Simulation summary

We ran r2SCAN+rVV10 on NpAgCsSe$_3$ (Cmcm) and found that its mean atoms-in-molecules (AIM) basin volume for Cs is 36.9 Å^3, its mean atoms-in-molecules (AIM) basin volume for Ag is 20.6 Å^3, its mean atoms-in-molecules (AIM) basin volume for Np is 20.2 Å^3 and its mean atoms-in-molecules (AIM) basin volume for Se is 33.8 Å^3.
When TlFe2Br6Cl2 (P-3) is calculated with r2SCAN+U+rVV10 shifted to the HSE06 gap, the long-wavelength index of refraction is 2.15, the ion-clamped dielectric constant is 4.63, the n at 589 nm is 3.00, the birefringence in the long-wavelength limit is 0.006, the Δn at 589 nm is 0.088 and the absorption threshold for vertical transitions at α = 1 μm⁻¹ is 1.77 eV.
When InRh$_2$Mg$_2$ (Immm) is calculated with DFT-r2SCAN, the product of resistivity and electron mean free path along the least favourable axis is 21.9 ×10⁻¹⁶ Ω m².
We ran DFT-r2SCAN on Ga$_2$PtPdCa (I-4m2) and found that its real relative permittivity (n² − k²) at 633 nm is -12 and its ε″(633 nm) is 13.
When In$_2$Ag$_2$La$_2$Ba (R-3m) is calculated with DFT-r2SCAN, the imaginary part of the interband dielectric function at 3 eV is 9.3 and the imaginary part of the interband dielectric function at 5 eV is 4.9.
We ran DFT-r2SCAN on Ir$_2$Te$_3$ (R-3c) and found that its PDOS(E$_F$) of iridium 5d orbitals per eV per atom of Ir is 0.075, its PDOS(E$_F$) of tellurium 5s orbitals per eV per atom of Te is 0.012 and its PDOS(E$_F$) of tellurium 5p orbitals per eV per atom of Te is 0.023.
We ran r2SCAN+U on PuKFr$_2$Br$_6$ (Fm-3m) and found that its occupation n_3p per K atom is 6.0, its band center ε_3p − E$_{VBM}$ of occupied K states is -12.63 eV, its occupation n_6d per Pu atom is 1.9, its occupation n_5f per Pu atom is 5.3, its band center ε_5f − E$_{VBM}$ of occupied Pu states is -0.56 eV and its occupation n_4p per Br atom is 5.5.
When NaCuBr4 (P21/c) is calculated with r2SCAN+rVV10, the EFG V$_{zz}$ (Na) is 0.59 ×10²¹ V/m², the sodium electric field gradient (EFG) asymmetry parameter is 0.93, the modulus of the sodium nuclear quadrupole coupling e²Qq/h is 1.49 MHz, the max. NQR freq. (Na) is 0.845 MHz, the EFG V$_{zz}$ (Cu) is -11.5 ×10²¹ V/m² and the copper electric field gradient (EFG) asymmetry parameter is 0.06.
When C$_4$H$_{12}$N$_{14}$O$_2$ (P2$_1$/c) is calculated with r2SCAN+rVV10, the B$_0$ is 20 GPa.
We ran DFT-r2SCAN on recoil-free γ-ray resonance absorption by iridium-193 in AlIrSc (Pnma) and found that its δ(Ir) relative to metallic Ir is 1.83 mm/s.
When Ga$_2$MoTi$_3$ (P4/mmm) is calculated with DFT-r2SCAN, the d ln μ/d ln V of the magnetic moment μ is 10.3 and the modulus of hydrostatic compression is 139 GPa.
When AlSr$_3$O (Pm-3m) is calculated with r2SCAN+rVV10, the density of states at the Fermi level is 0.39 per eV per atom.